With HSE06 (relaxed in HSE06), we obtain for hydrogen interstitial (H_i) in amorphous In-Ga oxide with In:Ga = 1:1 (structure 4, 180 atoms per cell) (remark: a learned potential made the glass; the activation energy is too high, to judge by measurements; the highest saddle's energy is only estimated) a percolation barrier for migration, referenced to the deepest site, charge +1 of 1.46 eV.

With ωB97M-V//ωB97X-D3(BJ), we obtain for the gas-phase dissociation HfCl2(NH2)⁺ → HfCl(NH2) + Cl⁺ (remark: not checked against measurements; the spin-orbit correction may lower a closed shell slightly too much) a 0 K dissociation energy of 11.03 eV.

With r²SCAN+rVV10//rev-vdW-DF2, we obtain for the reaction Mo((CH3)3CN)2(N(CH3)2)2(g) → Mo(s) + (CH3)3CNH2(g) + CH3C(CH2)CH3(g) + 2 CH3NCH2(g) + 1/2 H2(g) + 1/2 N2(g) (remark: this method missed its lab check, putting depositions too far uphill) an electronic energy of reaction of 2.61 eV, a thermodynamic driving force as ΔG of reaction at 200 °C, each gas at 1 bar of -0.66 eV, a thermodynamic driving force as ΔG of reaction at 300 °C, each gas at 1 bar of -1.27 eV and a thermodynamic driving force as ΔG of reaction at 400 °C, each gas at 1 bar of -1.88 eV.

Calculations on the ligand transfer F* + NbCl5 → Cl* + NbFCl4, which hands Cl to a top Al atom (originally bonded to 3 O and 3 F) on fluorinated α-Al2O3(0001), with 15.3 F per nm² (1.37 nm² cell) with r²SCAN+rVV10 (remark: this method missed its lab check on barriers; a surface atom is also pulled from its site; the products lie above the transition state; the saddle covers only part of the step) yield an activation barrier relative to the adsorbed state of 1.97 eV and an energy of the TS referenced to the separated reactants of 1.60 eV.